| Compound | Symmetry | observed | Functional | Result |
|---|---|---|---|---|
| rhombohedral DyNaSe2 | R-3m, no. 166 | - | r²SCAN+rVV10 | E_form -2.00 eV atom⁻¹ |
| Co9Ni7H4 | Cmmm | - | r²SCAN | calculated bandgap 0.00 eV |
| hexagonal Ag2Ir4Tc3Li3 | P-6m2, no. 187 | - | r²SCAN | bulk modulus B0 140 GPa |
| orthorhombic PbSO4 | Cmcm, no. 63 | PbSO4 (Pnma): density 6.2 g/cm³ (298 K), cohesive energy 2390.4 kJ/mol (298 K) | GGA-PBE | D_calc 4.97 g/cm3; cohesive energy 4.50 eV atom⁻¹ |
| cubic TlNaCs2F6 | Fm-3m, no. 225 | - | HSE | volume 18.7 Å³/atom |
| PtIn | C2/m | - | r²SCAN | net spin moment 0.00 Bohr magnetons per atom |
| monoclinic Li7Si2O10As | P21, no. 4 | - | r²SCAN | net spin moment 0.00 Bohr magnetons per atom |
| orthorhombic Zr2YLiO6 | Pmc21, no. 26 | - | HSE | calculated bandgap 6.05 eV |
| tetragonal AgCsCl2 | P4/nmm, no. 129 | - | r²SCAN+rVV10 | D_calc 4.25 g/cm3; signed distance to the hull of all other phases (positive above) -7 meV atom⁻¹; cohesive energy 3.16 eV atom⁻¹ |
| monoclinic KSi2N3 | C2/c, no. 15 | - | r²SCAN+rVV10 | net spin moment 0.00 Bohr magnetons per atom |
| LiFe3O6 | R3 | - | r²SCAN | D_calc 4.77 g/cm3; signed distance to the hull of all other phases (positive above) 30 meV atom⁻¹; cohesive energy 4.86 eV atom⁻¹ |
| orthorhombic CdCu2O3 | Pmmn, no. 59 | - | r²SCAN | net spin moment 0.00 Bohr magnetons per atom |
| NaMn2F6 | Cmmm | - | r²SCAN+U | maximum magnetic moment on an individual atom 4.20 μB; volume magnetization μ0M 0.00 T; energy advantage of parallel spin alignment over the best alternative arrangement -9 meV per magnetic atom |
| PbThBr6 | R-3 | - | r²SCAN+rVV10 | calculated bandgap 3.73 eV |
| AgCa2F7 | P-1 | - | r²SCAN | capacity for lithium uptake on discharge to 1.5 V 250 mAh/g; volume change on Li uptake down to 1.5 V 4 % |
| tetragonal Cu2GdGe2 | I4/mmm, no. 139 | - | r²SCAN | maximum magnetic moment on an individual atom 7.09 μB; volume magnetization μ0M 0.00 T; absolute spin polarisation at the Fermi level 0.0 %; energy advantage of parallel spin alignment over the best alternative arrangement -5 meV per magnetic atom |